DFT results

According to PBEsol, the band of the O-H stretch of OH bonded to Hf (the highest in wavenumber of 3 such; one mode per cell) at the reacting site after the step O-Hf(C5H5)(OH)2* + H2O → O-Hf(OH)3* + CpH (earlier: HfCp(NMe2)3 binds at O-H and loses NMe2 as HNMe2, then H2O replaces the grafted group's NMe2 with OH, releasing HNMe2 (twice)) on Q³ α-cristobalite SiO<sub>2</sub>(101) surface (4.9 SiOH nm⁻²) (1.6 nm² per periodic cell) (remark: the product may have lower forms) has a mean length of the bonds involved in the stretch of 0.964 Å.